DFT results

Q: What does PBE0-D3(BJ)/SMD//B3LYP-D4 with no outer waters give for the formation of [Sn(H₂PO₄)(H₂O)₄]⁺ from [Sn(H₂O)₅]²⁺ and H₂PO₄⁻ with release of H₂O in aqueous solution (ligand, in any protonation state: phosphate) (remark: the same calculation in ωB97M-V/SMD missed its lab check; the method's mean absolute error on like measurements is 8.8 log units)?
A: The log stability constant (log₁₀ K) at 25 °C is 8.6.

Task: estimate the r2SCAN+rVV10 result for polar o-phase (Pca21) Hf₀.₅Zr₀.₅O₂ containing uncompensated O vacancies at a site concentration of 1.56% (stress-free, one quasi-random Hf16Zr16O63 cell).
Answer: average effective coordination number of Hf 6.8, average length of bonds to Hf 2.133 Å, average effective coordination number of Zr 6.5, average length of bonds to Zr 2.143 Å, average effective coordination number of O 3.4 and average length of bonds to O 2.136 Å

Task: estimate the LC-ωPBE + transition-state theory with a kT/h prefactor result for a C dangling bond (backed by three Si) near the interface of SiO2 on the polar faces of 4H-SiC (model 2) (0.8 Å into the 4H-SiC from interface 2, the C face, (000-1), of 4H-SiC against SiO2, total charge 0, reaction: C• + H2 → C-H + H) (remark: one path at one site in one model; the same calculation in HSE06 missed its lab check).
Answer: log10 of the forward rate constant (s⁻¹) from the ZPE-corrected barrier at 125 °C 0.7, log10 of the forward rate constant (s⁻¹) from the ZPE-corrected barrier at 400 °C 5.9, log10(k_rev/s⁻¹) with zero-point energy correction at 125 °C 1.2 and log10(k_rev/s⁻¹) with zero-point energy correction at 400 °C 6.2

Q: What does HSE give for V_OH defect (one H inside an O vacancy) in a-In-Ga-Zn-O with In:Ga:Zn = 1:1:2 (mean over 3 sites with 1 Ga + 2 Zn around the site) (remark: a learned potential made the glass; not checked against measurements; the RPA puts such levels lower in energy; some of its traps are shallow in r2SCAN, and may ionise in a larger cell)?
A: The charge-state transition level (+/-) under the CBM is -0.85 eV and the (+1/-1) charge transition level below the conduction band minimum, after any downhill hop in each charge state is -1.03 eV.

Q: What does ωB97M-V without VV10//ωB97X-D3(BJ) give for gaseous Si(vinyl)Cl (name: chloro(vinyl)silicon) (remark: not checked against measurements)?
A: The mean static electronic polarizability volume α′ is 10.7 Å3.

Task: estimate the scalar-relativistic CCSD(T) result for the isolated neutral Zr–Mo diatomic system (lowest electronic state found, classical scattering by the repulsive part of the potential, by centre-of-mass energy) (remark: not checked against measurements; less sure, as one determinant describes the pair poorly).
Answer: momentum-transport cross section for collisions at 100 eV 4.47 Å², momentum-transport cross section for collisions at 300 eV 3.00 Å² and momentum-transport cross section for collisions at 1000 eV 1.71 Å²

Task: estimate the r2SCAN on HSE06 geometries result for Mg on Zr's site in monoclinic ZrO2 in P21/c (charge -1, spin 1/2, about C1 symmetry, nucleus: O with 3 Zr at 2.05 to 2.20 Å, 2.71 Å from the atom with the most spin) (remark: this charge is never the stable one; in a test radical the isotropic part was over 25% off the all-electron value).
Answer: ¹⁷O isotropic hyperfine coupling constant -13.7 MHz and electron–nuclear dipolar coupling constant T for ¹⁷O (A∥ = A_iso + 2T) -10.8 MHz

Q: What does RPBE//r2SCAN+rVV10 give for the reaction PH3(g) → PH2* + H* (dissociative adsorption; PH2 goes to the Ge atom and H to the Sn atom) at neighbouring atoms of two dimers in one row (bare Ge and bare Sn) on clean Ge(001)-2×1 (2.56 nm² cell) (remark: r2SCAN+rVV10 missed its lab check on barriers)?
A: The transition-state energy relative to the adsorbed state is 0.86 eV, the ETS relative to separated reactants is 0.48 eV and the reverse reaction barrier is 0.70 eV.

Q: What does r²SCAN give for LiRuIn2 in Fm-3m (remark: not checked against measurements)?
A: The dimensionless electron–phonon coupling λel-ph is 0.346, the λtr is 0.362 and the ω_log is 11.9 meV.

Task: estimate the LAK on r2SCAN geometries result for an O atom (bonded to 4 Zn; 3.05 Å from the defect) at interstitial H (charge -1; as H on metal; nearest metals Zn at 1.6 Å, Zn at 1.7 Å, Zn at 2.7 Å, Zn at 2.8 Å and In at 2.8 Å) in amorphous indium zinc oxide with an atomic In:Zn ratio of 1:5 (remark: such values missed their lab check; a learned potential made the glass; usually not the lowest form at this charge).
Answer: C_Q (e²qQ/h) of ¹⁷O 2.20 MHz

Task: estimate the rev-vdW-DF2 with HSE06 band edges result for B on N's site in InAl7N8 in Cm (an ordered alloy, on the 2a site with 4 Al neighbours at a mean 1.94 Å, with the pure elements as reservoirs) (remark: not checked against measurements).
Answer: defect formation energy at mid-gap 6.59 eV and favoured charge state with the Fermi energy at the middle of the band gap 0.00 e

Task: estimate the r2SCAN+rVV10 result for an N atom (in C8H24N4Ta; bonded to 2 C and Ta; N-C 1.45 to 1.46 Å, N-Ta 2.01 Å) of reacted Ta(NMe2)5 (split into C8H24N4Ta (on Al and Ru), C2H5N (on Al and Ru) and H (on Ru)) on bare RuAl(110) (coverage 1.00 per nm²) (remark: other products may be lower).
Answer: height above the topmost non-hydrogen atom of the adsorbate-free surface 3.3 Å

Q: What does transition-state theory on HSE06-D3(BJ)//r2SCAN+rVV10 give for the reaction O-H* + RuO4 → O-RuO3(OH)* on OH-terminated a-WO₃ (4.1 OH/nm²) as a model for tungsten native oxide (1.46 nm² cell, gas at 10 Pa) (remark: r2SCAN+rVV10 missed its lab check on sticking probabilities; a lower path may exist; one patch of a glass that a learned potential made; the product can fall back, so it assumes a further step that takes 1 s; the product isn't quite the equation's; with estimated vibrations)?
A: The log10 of the net turnover frequency in s⁻¹ at 150 °C, neglecting competing reactions is -16.4, the log10 of the net turnover frequency in s⁻¹ at 250 °C, neglecting competing reactions is -15.5, the log10 of the net turnover frequency in s⁻¹ at 350 °C, neglecting competing reactions is -14.9 and the log10 of the net turnover frequency in s⁻¹ at 450 °C, neglecting competing reactions is -14.4.

Q: What does r²SCAN give for an O atom (bonded to 2 In and 2 Zn; 2.74 Å from the defect) at an O vacancy (charge +2; the missing O was bonded to 2 In and 1 Zn; nearest metals In at 2.2 Å, Zn at 2.4 Å, In at 2.4 Å, In at 3.1 Å and Zn at 3.2 Å) in non-crystalline In–Ga–Zn oxide with [In]:[Ga]:[Zn] = 2:1:1 (remark: not checked against measurements; a learned potential made the glass; without the cell's charged background, about 0.2 eV higher per unit of positive charge; with the core hole its sign may differ)?
A: The initial-state O 1s binding energy relative to the average for oxygen in the defect-free film is 0.40 eV and the O 1s binding energy shift in the initial-state approximation, relative to the same atom without the defect is -0.08 eV.

Task: estimate the r2SCAN-D4/SMD//B3LYP-D4 result for the aqueous cleavage of the Ge-H bond of GeH(GeH3)(OH)-H (a cluster model of germanium) by F⁻ (3 further explicit waters, etchant at 1 mol/L, associative path) (remark: this method missed its lab check; rough, as its top isn't a saddle; ωB97M-V's barriers for Ge and SiGe are far above those from measured etch rates).
Answer: Gibbs free energy of activation ΔG‡ at 25 °C for the greatest climb from the reactants or any previously reached minimum 135.6 kJ/mol and lg(k/s⁻¹) per bond from Eyring theory at 25 °C and c(etchant) = 1 mol/L -11.0

Task: estimate the HSE result for Ru on the Pb site in tetragonal PbTiO₃ (remark: less sure for a partly filled d or f shell; the host's gap is unsure).
Answer: charge-state transition level (4+/+) referenced to the VBM 0.61 eV, charge-state transition level (4+/+) under the CBM 2.54 eV, charge-state transition level (+/0) referenced to the VBM 1.56 eV, charge-state transition level (+/0) under the CBM 1.59 eV, charge-state transition level (0/-) referenced to the VBM 1.97 eV and charge-state transition level (0/-) under the CBM 1.17 eV

Q: What does HSE06 on r2SCAN+rVV10 geometries give for the 180° domain boundary on (213̄0) in wurtzite ZnS (an IDB* with a kink every 2½ cells, whose step moves those kinks, at +2% biaxial strain across the polar axis) (remark: not checked against measurements; small changes of the gap are unreliable)?
A: The theoretical band gap Eg (of a single domain, on the supercell's k-mesh) is 3.2 eV, the theoretical band gap Eg (with the walls, on the supercell's k-mesh) is 3.2 eV, the VBM shift relative to a single domain is 0.03 eV and the conduction band edge relative to a single domain's is 0.02 eV.

Task: estimate the r2SCAN-D4//ωB97X-D3(BJ) result for the gas-phase dissociative electron attachment e⁻ + RuCpCl(CO) → RuCl(CO)⁻ + Cp (remark: not checked against measurements).
Answer: thermochemical onset at 0 K 1.44 eV

Task: estimate the HSE result for a vacancy paired with Zn at a substitutional site in diamond cubic Si in Fd3̄m, cubic (charge -1, spin 1/2, about Cs symmetry, nucleus: Si with 4 Si at 2.36 to 2.38 Å, 4.01 Å from the atom with the most spin) (remark: the isotropic part lacks core polarization).
Answer: smallest-magnitude principal value of the ²⁹Si hyperfine tensor -9.81 MHz, intermediate-magnitude principal value of the ²⁹Si hyperfine tensor -10.1 MHz and largest-magnitude principal value of the ²⁹Si hyperfine tensor -16.1 MHz

Q: What does r²SCAN give for O on As's site next to Si on Ga's site in zinc-blende GaAs in F-43m (charge +2, atom: Ga with 1 O at 1.99 Å and 3 As at 2.45 to 2.56 Å, 2.0 Å from the defect)?
A: The ground-state partial charge on gallium from Bader analysis is 0.93 e and the defect-induced change in the Bader charge on gallium is 0.26 e.

Q: What does r2SCAN+rVV10//rev-vdW-DF2 give for the reaction SiF₂CH₃(a) → SiFCH₃(a) + F(a) on PtSi(011), Si termination, b < a < c axis convention (remark: the same calculation in rev-vdW-DF2 missed its lab check)?
A: The transition-state energy relative to the adsorbed reactant is 0.66 eV.

Q: What does G₀W₀@r2SCAN + r2SCAN+rVV10 relaxation energies give for Zn at an interstitial site in 2H-MoS₂ in P6₃/mmc, hexagonal (remark: a lower state may be missing; not converged with the cell's size; not checked against measurements)?
A: The charge-state transition level (2+/+) referenced to the VBM is 0.44 eV and the charge-state transition level (+/0) referenced to the VBM is 0.79 eV.

Task: estimate the PW6B95-D3(BJ)//ωB97X-D3(BJ) result for the product complex of the gas-phase ligand exchange Al(CH3CH(CH3)O)(CH3)2 + SiH2Cl2 → Al(CH3CH(CH3)O)(CH3)Cl + SiH2ClCH3 (singlet) (remark: not checked against measurements).
Answer: ΔH_298 with respect to the isolated reactants -124.0 kJ/mol

Task: estimate the DD-r2SCAN result for a vacancy of In in bixbyite In2O3 in Ia-3 (in its lowest form at each charge) (remark: not checked against measurements).
Answer: relaxation volume for q = -3, EF at the VBM 9.2 Å3, V_rel (q = -3, EF = CBM) -7.9 Å3, dE_f/dε_∥ ((001) biaxial strain, tension positive, charge state -3, EF = E_VBM) -106 meV/%, strain derivative of the defect formation energy for uniaxial stress along [110] (tensile strain positive), charge state -3, EF at the VBM, minimum over defect orientations -68 meV/% and formation energy change per unit tensile strain under [110] uniaxial stress, highest value over orientations, q = -3, EF at the valence band maximum -5 meV/%